Computed values

| crystal | functional | remark | result |
|---|---|---|---|
| F_O defect in a-Ga-Zn-O (Ga/Zn = 2/1) | HSE | a learned potential made the glass; not checked against measurements; a lower hop is often missed; one hop doesn't show how mobile it is | standard deviation across sites of the lowest single-hop activation energy of F, charge +1 0.36 eV |
| two H on one O site, (2H)_O, in amorphous InGaZnO4 with a low density of 4.75 g/cm³ | HISS | a learned potential made the glass; not checked against measurements | site-to-site variation (standard deviation) of the lowest single-step migration energy, H moving among metals at charge 0 0.30 eV |